Simulation summary

crystal, space group, case, theory, remark, result, expt.
CoGeTe, Pbca, -, r2SCAN+rVV10, -, magnetic moment per atom 0.00 μB per atom, -
monoclinic wolframite-type CuO4W, P2/c, -, r2SCAN+U, -, compression modulus 151 GPa, CuO4W (P-1): bulk modulus = 139 GPa
PaRu2Y2, Immm, -, linear response in r2SCAN, -, electron-phonon coupling parameter λ_el-ph 0.96, -
F4MoRb, P21/c, temperature: 300, Boltzmann equation in r2SCAN, without scattering by spins, "direction-averaged lattice contribution to the thermal conductivity at room temperature from Boltzmann transport theory at the r2SCAN level 0.56 W/mK; lowest directional κ_L at room temperature (r2SCAN, phonon BTE) 0.39 W/mK; max/min LTC anisotropy at room temperature (DFT-r2SCAN + BTE) 1.77", -
LiGaTe2, P3m1, -, r2SCAN+rVV10, -, ΔH_f -0.59 eV/atom, -
Mn2N3Ni, Immm, -, r²SCAN, -, largest atomic magnetic moment 3.07 Bohr magnetons; saturation magnetization 0.00 T; abs(P(E_F)) 0.00 %; FM stabilisation energy against the most favourable competing order -85 meV per magnetic atom, -
Li2MoO6Zr, R3, -, r2SCAN+U, -, volume per atom 10.7 Å^3/atom, -
AlCuF7Ga, Cc, -, HSE, -, calculated band gap E_g 3.40 eV, -
CaH3Li, Pnma, -, r²SCAN, -, magnetic moment per atom 0.00 μB per atom, -
BeS3(321) slab, I-43m, -, r²SCAN, perhaps lowered by a distortion, surface energy 0.31 J m-2, -
GeLi6S2Sb, I4/mmm, -, "r2SCAN, for the best-conducting or the mean polarisation", above a zero of ε1 at 2.98 eV that is too damped to count, lowest plasmon energy (best-conducting or mean polarization) 14.83 eV, -
chalcopyrite LiInTe2, I-42d, -, r2SCAN+rVV10, -, volumetric mass density 4.79 g/cm³; energy relative to the most stable decomposition products -31 meV atom⁻¹; crystal binding energy relative to isolated atoms 3.07 eV/atom, density = 4.87 g/cm³ (tetragonal)
In4SeS4, I4/m, -, GGA-PBEsol, -, volumetric mass density 5.46 g/cm³; energy relative to the most stable decomposition products 49 meV atom⁻¹; electronic density of states at the Fermi level N(E_F) 0.21 per eV per atom, -
Be3Se2Te, Imm2, temperature: 300, r2SCAN+rVV10, -, "κ_L,c(300 K) from DFT (r2SCAN) + phonon BTE 44.16 W/mK", -
Cu2LaO4, C2/c, -, r2SCAN+U, the magnetic order is undecided, magnetic moment per atom 0.14 μB per atom, -
Hf4Mo4OsTa3, P4/mmm, -, "Eliashberg theory (on r2SCAN's linear response, with PBEsol's spin-orbit correction)", -, "coherence length ξ of the defect-free superconductor from r2SCAN, with any correction for spin-orbit interaction 39 nm; twice the first moment of the Eliashberg function α²F(ω) 224 meV²; α²F-weighted log-average phonon energy from r2SCAN, including any correction for SOC 13.6 meV", -
Bi2O7Re2, Fd-3m, -, r²SCAN, -, largest atomic magnetic moment 1.28 Bohr magnetons; saturation magnetization 0.00 T; FM stabilisation energy against the most favourable competing order -174 meV per magnetic atom, -
C2S2Si3, P-4m2, -, HSE, -, "calculated smallest direct band-gap energy E_g,dir 1.69 eV", -
Mg6SbSn2, P-3m1, -, r²SCAN, -, volume per atom 25.9 Å^3/atom, -
Bi2SiTe4, R-3m, -, r2SCAN+rVV10, -, compression modulus 32 GPa, -
ordered SnTe0.2S0.8, Cmc21, -, HSE, -, calculated band gap E_g 1.17 eV, -
NbO6RbSrTi, Cm, -, r²SCAN, -, volumetric mass density 5.27 g/cm³; energy relative to the most stable decomposition products 28 meV atom⁻¹; crystal binding energy relative to isolated atoms 6.12 eV/atom, -
β-Ga2Se3, Cc, (010) surface, r²SCAN, -, ionization potential 5.67 eV, -
MgZrTe2I2, P-3m1, -, r2SCAN+D4, -, volume per atom 33.5 Å^3/atom, -